clean InN (10-10), neutral Si atom on In's site, 1.61 nm² simulation cell | r2SCAN+rVV10 | Bader charge of the Si atom (in the top atomic layer): 2.94 e | Bader charge of the Si atom (in the second atomic layer): 3.13 e | Bader charge of the Si atom (in the third atomic layer): 3.10 e | Bader charge of the Si atom (in the fourth atomic layer): 3.10 e | Bader charge of the Si atom (in the sixth atomic layer): 3.10 e
amorphous gallium zinc oxide with an atomic Ga:Zn ratio of 2:1, Ga atom (bonded to 5 O at 1.90 to 1.99 Å), no defects, quench #1 | r2SCAN with semicore states (remark: such values missed their lab check; a learned potential made the glass) | quadrupole coupling C_Q of ⁷¹Ga: -15.3 MHz
nitrogen incorporated in place of oxygen in an amorphous oxide of In, Ga and Zn in the atomic ratio 1:2:1, O site originally coordinated by Ga (1.84 Å), Zn (1.92 Å) and In (2.10 Å), EF at the CBM, referenced to ½N2 and ½O2 | HSE06 (relaxed in HSE06) (remark: a learned potential made the glass; not checked against measurements, and a related check on crystals missed; one site in one model; includes a lasting rearrangement of the glass) | formation energy (charge -1): 3.87 eV
OH-terminated SiO2(101) (α-cristobalite, single silanols, 4.9 OH nm⁻²), etch step (*NH)(*O)2SiF + HF(g) + H2O(g) → (*NH)(*O)SiF2 + *OH + H2O(g) (HF breaking the Si-O back bond, with H2O as the proton's relay; NH in place of one of the site's O neighbours), lateral cell size: 1.63 nm² | r2SCAN+rVV10 | zero-point correction to the activation barrier (from the adsorbed state): 0.04 eV | zero-point correction to the transition-state energy (relative to the separated reactants): 0.23 eV | zero-point correction to the co-adsorption energy of both molecules before reaction: 0.19 eV | zero-point correction to the reaction energy (from the separated reactants to the separated products): 0.09 eV